- tetragonal ZrSrO2S [No. 99]: TASK CBM effective mass 0.54 m_0
- monoclinic francium gold copper telluride FrAu2CuTe2 [No. 12]: PBEsol CBM effective mass 0.20 m_0
- monoclinic Sr4BaN2Se2 [No. 12]: r2SCAN+D3(BJ) CBM effective mass 0.30 m_0
- CaMgSe2 [R-3m]: HSE06 CBM effective mass 0.40 m_0